DFT results

Calculations on the (11-20) rhombohedral Mg₂Zn₃Se₄Te surface (R3m) (t_film = 4.1 Å) with HSE yield an avg. NN distance rNN of 2.446 Å, an extent of the slab's atomic coordinates along the surface normal of 2.746 Å and a shortest interatomic contact of 2.384 Å.
Calculations on the (100) surface of Ba2NiB2O6 (C2/m) (12.3 Å film) with r²SCAN yield an avg. NN distance rNN of 1.690 Å, an extent of the slab's atomic coordinates along the surface normal of 12.19 Å and a shortest interatomic contact of 1.349 Å.
With HSE, we obtain for the (001) triclinic KGeTe₃ surface (P-1) (t_film = 13.0 Å) an avg. NN distance rNN of 2.822 Å, an extent of the slab's atomic coordinates along the surface normal of 11.25 Å and a shortest interatomic contact of 2.551 Å.
With r²SCAN, we obtain for the (11-20) trigonal Hf₆CN₂ surface (P-31m) (t_film = 11.1 Å) an avg. NN distance rNN of 2.207 Å, an extent of the slab's atomic coordinates along the surface normal of 9.862 Å and a shortest interatomic contact of 2.100 Å.
Calculations on a (010)-cut slab of Fe₅Ni (~15 Å thick ({110} of the parent cubic lattice), outermost Fe replaced by Ru) with GGA-PBEsol (remark: doubtful) yield an avg. NN distance rNN of 2.416 Å, a thickness t measured between outermost atomic centres of 13.65 Å and a nearest-neighbour distance from a substitution site to the rest of the slab of 2.435 Å.
With HSE06+D3, we obtain for a 2D form of rhombohedral ordered Hf₀.₂₅Zr₀.₇₅Se₂ (R-3m) (3L) an avg. NN distance rNN of 2.670 Å, a thickness t measured between outermost atomic centres of 16.00 Å and an average spacing between neighboring layers of 6.433 Å.
Calculations on the (10-11) trigonal PrAl₂Si₂ surface (P-3m1) (t_film = 12.7 Å) with GGA-PBEsol yield an avg. NN distance rNN of 2.561 Å, an extent of the slab's atomic coordinates along the surface normal of 10.57 Å and a shortest interatomic contact of 2.414 Å.
With r²SCAN, we obtain for the (110) tetragonal CoPtNi₂Al₄ surface (P4mm) (t_film = 8.1 Å) an avg. NN distance rNN of 2.448 Å, an extent of the slab's atomic coordinates along the surface normal of 6.411 Å and a shortest interatomic contact of 2.360 Å.